Computed values

formula	space group	system	theory	remark	result	measured
NaV2O5	No. 63	-	r2SCAN+U	-	formation energy -2.38 eV atom⁻¹	-
CoVSiO5	No. 9	-	a study of an altermagnet's splitting in HSE06 (with r2SCAN+U's k-mesh correction)	-	HSE06-calculated average altermagnetic (AM) splitting of opposite-spin bands 0.065 eV	-
Na2HgCl4	No. 55	-	DFT-r2SCAN	-	volumetric mass density 3.83 g/cm^3; energy above the convex hull of competing phases 18 meV atom⁻¹; cohesion energy 2.64 eV atom⁻¹	-
KCoAsO4	No. 148	-	DFT-r2SCAN	-	formation energy -1.58 eV atom⁻¹	-
HfZr5Ir3	No. 69	compare: mixture	DFT-PBEsol	-	volume V from the PBE functional revised for solids (PBEsol) 19.62 Å^3/atom; energy of formation ΔE_f (GGA-PBEsol) -0.666 eV atom⁻¹	-
RbMnSb	No. 129	-	DFT-PBE	-	formation energy -0.20 eV atom⁻¹	-
Cs3V4F12	No. 160	-	r2SCAN+U	the magnetic order is undecided	max. atomic moment 2.25 μB; spontaneous magnetization 0.00 T; energy advantage of parallel spin alignment over the best alternative arrangement -3 meV per magnetic atom	-
SrCa2Zn3Pb3	No. 156	-	DFT-r2SCAN	-	bulk elastic modulus 38 GPa	-
Be4Si2O7(OH)2	No. 44	-	DFT-r2SCAN	-	r2SCAN high-frequency relative permittivity 2.40	-
Fr3SnBr5	No. 15	-	r2SCAN+rVV10	-	computed VBM–CBM gap 3.12 eV	-
KNaMn2O4	No. 6	-	r2SCAN+U	-	max. atomic moment 3.33 μB; spontaneous magnetization 0.00 T; energy advantage of parallel spin alignment over the best alternative arrangement -53 meV per magnetic atom	-
orthorhombic BaF2	No. 62	-	r2SCAN+rVV10	-	formation energy -4.22 eV atom⁻¹	BaF2 (Fm-3m): formation enthalpy -1208 kJ/mol (298 K)